First-principles data

PBEsol run on Sr2AgO2I in R-3m, #166 (remark: without LO-TO splitting) finished: ω_max(Γ) = 541 1/cm